Simulation summary

Crystal & Space group & Case & Method & Result \\
\hline
orthorhombic Ti$_6$Nb$_3$NiPd$_2$ & Cmmm, orthorhombic & shear strain of +3.38% between the [100] and [001] directions & PET-OMat-S (machine-learned potential) & energy relative to the unstrained cell 3.189 meV/atom; shear stress 1.834 GPa \\
alpha-NaFeO2-type SrHfN$_2$ & - & -2% (0001) biaxial strain & DFT-LDA & energy relative to the unstrained cell 14.23 meV/atom; mean in-plane stress, positive in tension -8.576 GPa \\
wurtzite InP & - & uniaxial ε_[1-100] = +1.5%, ε$_⊥$ = 0 & GFN1-xTB (tight binding) & energy relative to the unstrained cell 1.858 meV/atom; uniaxial stress, positive in tension 1.496 GPa \\
monoclinic CaGe$_2$O$_5$ & - & -2% [010] uniaxial strain & GGA-PBEsol & energy relative to the unstrained cell 3.459 meV/atom; uniaxial stress, positive in tension -4.830 GPa \\
rhombohedral ordered Mg$_{0.5}$Zn$_{0.5}$S & R3m, rhombohedral & -1.5% (0001) biaxial strain & PBEsol+D3(BJ) & energy relative to the unstrained cell 3.420 meV/atom; mean in-plane stress, positive in tension -1.935 GPa \\
Si & Ia-3 & +1.5% uniaxial strain along [001] & modified Tersoff (force field) & energy relative to the unstrained cell 0.548 meV/atom; uniaxial stress, positive in tension 0.655 GPa \\
orthorhombic W$_2$IrNi & Pmm2, orthorhombic & -1.5% [100] uniaxial strain & PET-OMat-S (machine-learned potential) & energy relative to the unstrained cell 4.071 meV/atom; uniaxial stress, positive in tension -6.219 GPa \\
wurtzite ZnSe & P6$_3$mc, hexagonal & shear strain of +5.4% between the [11-20] and [1-100] directions & r²SCAN & energy relative to the unstrained cell 6.113 meV/atom; shear stress 1.534 GPa \\